Computed values

When a Ga_B center in BPt3 [P222_1] (1 in 8) is calculated with HSE06 (remark: doubtful: it includes the strain energy of another functional's geometry), the substitution energy is 0.81 eV.
We ran PET-MAD-S 1.6 (machine-learned potential) on a Sn_Se center in stannite CdCu2GeSe4 [I-42m] (1 in 16) and found that its substitution energy is 2.00 eV.